According to r2SCAN+rVV10, Rb2MoO2S2 (C2/c) has a K_0 of 20 GPa.
At the DFT-PBE level, BaNiSb₂ (Cccm) shows an E_form of -0.58 eV per atom.